Computed values

| Crystal | Space group | Case | Functional | Remark | Result |
|---|---|---|---|---|---|
| B7N5P2 | I-4m2 | - | DFT (LDA) | - | electron effective mass m* 0.83 mₑ |
| CoRhO4 | P2/m | - | r2SCAN+D3(BJ) | - | density 5.874 g cm⁻³; avg. NN distance r_NN 1.888 Å; average bond length from Co to its 6 closest atoms 1.873 Å; average bond length from Rh to its 6 closest atoms 1.976 Å |
| ordered Cd0.75Hg0.25Te | R3m | under uniaxial strain of +1.5% in the [1-100] direction | DFT (r2SCAN) | - | ΔE vs. the undeformed cell 0.980 meV/atom; uniaxial normal stress (compression negative) 0.601 GPa |
| F6IrRb | R-3m | - | SCAN+rVV10 | - | net magnetic moment μ 0.00 μ_B/atom |
| Au2CuAg2Sn | R3m | - | SOGGA | - | N(E) within ~0.2 eV of E_F 0.345 states/eV per atom |
| Cu6Ti2W | P6/mmm | - | DFT (r2SCAN) | - | resistivity ρ at 300 K 18.7 μΩ-cm |
| ordered MgSn0.5Si0.5As2 | I-4 | - | CAM-B3LYP | - | calculated minimum direct energy gap 4.262 eV; G_VRH 34.22 GPa; VRH-averaged elastic modulus E 86.67 GPa; elastic constant C11 95.86 GPa; elastic constant C12 43.47 GPa; elastic constant C13 48.00 GPa |
| Te2V | P-3m1 | - | BEEF-vdW | doubtful: it relaxed to a cell whose proportions differ from the given one's by over 8% | net magnetic moment μ 0.40 μ_B/atom |
| InSc2Hf | P4/mmm | - | PET-MAD-S 1.6 (machine-learned potential) | doubtful: it relaxed to a cell whose proportions differ from the given one's by over 8%; without LO-TO splitting | highest-frequency Γ mode without LO–TO splitting 189 cm⁻¹ |
| BaLaSi2Zn2 | P-3m1 | biaxially strained by +2% in the (0001) plane | SevenNet-l3i5 (machine-learned potential) | without LO-TO splitting | highest-frequency Γ mode without LO–TO splitting 221 cm⁻¹ |
| ordered InP0.4As0.6 | I-4m2 | - | PBEsol+D3(BJ) | - | atomic volume 26.6 Å³ per atom |
| SrMgZnAl | F-43m | at 1.5 GPa | HISS+SOC | - | N(E) within ~0.2 eV of E_F 0.283 states/eV per atom; average v_F 10.01 10⁵ m/s |